| Crystal | Space group | System | Theory | Mean electron mass [m_e] |
|---|---|---|---|---|
| trigonal ZrSiC2 | P3m1 | (0001) plane strained biaxially by +1.6%, remaining dimensions unchanged | PBEsol | 0.71 |
| MgCd4Se3Te2 | R3m | - | PW91 | 0.07 |